Simulation summary

| formula | space group | system | theory | remark | result |
|---|---|---|---|---|---|
| Al at the Σ7 (321)[-111] symmetric tilt grain boundary in fcc Cu | - | one solute atom per 0.96 nm² | RPBE | the same calculation in r2SCAN missed its lab check | energy change on moving the solute from a substitutional site in bulk Cu to the most stable segregation site -0.07 eV |
| GaP | - | gallium vacancy defect, charge -2, spin 1/2, about C3v symmetry, nucleus: Ga with 4 P at 2.32 to 2.39 Å, 4.48 Å from the atom with the most spin, mean of 6 alike | DD-PBE0 on HSE06 geometries | the isotropic part lacks core polarization | ⁶⁹Ga isotropic hyperfine coupling -7.89 MHz; b(⁶⁹Ga) (axial hf term, A∥ = a + 2b) -0.21 MHz |
| (La,Ta)-codoped Hf0.5Zr0.5O2 in the non-polar Pbcn phase, with La on 3.12% and Ta on 3.12% of cation sites | - | stress-free, one quasi-random Hf15Zr15LaTaO64 cell | PBEsol | not checked against measurements | ΔE relative to the polar Pca2_1 phase 71.3 meV per formula unit |
| dissociation of adsorbed W(CO)5 into adsorbed W(CO)4 and CO on the Si-terminated (112) surface of tetragonal WSi2 | - | - | r2SCAN+rVV10//rev-vdW-DF2 | the same calculation in rev-vdW-DF2 missed its lab check | activation energy from the adsorbed reactant 0.78 eV |
| bixbyite In2O3 | Ia-3 | calcium-for-indium substitution, charge 0, spin 1/2, on the In site with 6 O at a mean 2.18 Å, about C1 symmetry, nucleus: O with 2 In at 2.16 to 2.23 Å and 1 Ca at 2.42 Å, with the most spin | HSE06 | a lower, rearranged state exists | principal component of A(¹⁷O) with the smallest absolute value 74.9 MHz; ¹⁷O HFC principal value Aii (second largest in magnitude) 77.1 MHz; oxygen-17 hyperfine interaction tensor eigenvalue farthest from zero -272 MHz; core spin-polarisation contribution to A_iso(¹⁷O) 99.7 MHz |
| the aqueous cleavage of the Si-O bond of Si(OH)2-O in the ring Si(OH)2O(SiH2O)2 (a cluster model of strained SiO2) by HF | - | 3 further explicit waters, etchant at 1 mol/L, associative path | ωB97M-V/C-PCM//B3LYP-D4 | this method missed its lab check; the change with temperature is unreliable | log10 of the per-bond transition state theory rate in s⁻¹ at 80 °C in 1 M etchant 2.0 |
| trisilylamine adsorbed on fluorinated β-Ga2O3(010), with 2.9 terminal F and 8.7 bridging F per nm² | - | coverage 0.73 per nm², intact | ωB97M-V//r2SCAN+rVV10 | not checked against measurements; the surface is metastable, as it has a lower form; at best metastable, as a reacted form is lower in r2SCAN+rVV10 | ΔE_ads (negative means binding) -1.23 eV |
| Ca and Sn co-doped wurtzite GaN (12.5% and 12.5% of cation sites, respectively) | - | stress-free, one quasi-random Ga36Ca6Sn6N48 cell, single domain | r2SCAN+rVV10 | not checked against measurements | piezoelectric stress coefficient e33 1.09 C/m2; piezoelectric stress coefficient e31 -0.47 C/m2; piezoelectric stress coefficient e15 -0.33 C/m2; substrate-clamped piezoelectric coefficient (e31,f) -0.86 C/m2 |